* rubidium cadmium uranium oxide (Rb₄CdU₃O₁₂) in No. 229: HSE06 calculated band gap with SOC 3.22 eV
* Mg5Ga6 in P63/mcm: r2SCAN Ga 4s contribution to N(EF) in states per eV per Ga atom 0.080, Ga 4p contribution to N(EF) in states per eV per Ga atom 0.45
* barium copper indium germanide (BaCuIn₂Ge) in No. 107: r2SCAN shear modulus 33.4 GPa, elastic modulus 83.2 GPa, Poisson's coefficient ν 0.25, D_calc 6.85 g/cm³, bulk modulus B 54.9 GPa, universal elastic anisotropy (AU) 0.19
* EuNi9In2 in P4/mbm: r2SCAN electron occupation of the 5s subshell per indium atom 1.2, occupied In 5s band center relative to the Fermi level -6.59 eV, electron occupation of the 5p subshell per indium atom 2.4, occupied In 5p band center relative to the Fermi level -3.80 eV